Simulation summary

silicon carbide (space group #216), Li_i at the 30° C-core Shockley partial, Burgers vector 1/6⟨112⟩, line along ⟨110⟩, glide plane (111), core structure: glide set, with its core atoms paired along the line, one defect per 12.3 Å of line by DFT (r2SCAN) => distance from Li to its nearest atom (in the bulk, charge +1) 1.89 Å, Löwdin charge of Li (in the bulk, charge +1) 0.78 e